Simulation summary

Calculations on the initial uptake of bis(ethylcyclopentadienyl)ruthenium after the inhibitor trichloro(propyl)silane (100 Pa; a full layer wherever it stays) on bare Cu(111) surface versus a methylated amorphous SiO2 surface used to model SiOCH, with 2.8 Si-CH3 and 1.4 OH per nm² (under 10 Pa of precursor) with transition-state theory on rev-vdW-DF2//r2SCAN+rVV10 (no better than guessing on published processes) (remark: this method missed its lab check on sticking probabilities; first steps on ideal surfaces, not a film's selectivity; one patch of a glass that a learned potential made; the limits are for a further step that takes 1 s or no time; the slab may have a lower form; this approach missed its lab check on selectivity; uptake on Cu(111) may be too high; uptake on SiOCH may be too high) yield a lower bound on the uptake rate on Cu(111) relative to that on SiOCH at 150 °C, as log10 of 12.1, a lower bound on the uptake rate on Cu(111) relative to that on SiOCH at 250 °C, as log10 of 11.2, a lower bound on the uptake rate on Cu(111) relative to that on SiOCH at 350 °C, as log10 of 8.9, a maximum log10 ratio of uptake rates, Cu(111) over SiOCH, at 150 °C (upper bound) of 17.2, a maximum log10 ratio of uptake rates, Cu(111) over SiOCH, at 250 °C (upper bound) of 13.0 and a maximum log10 ratio of uptake rates, Cu(111) over SiOCH, at 350 °C (upper bound) of 10.4.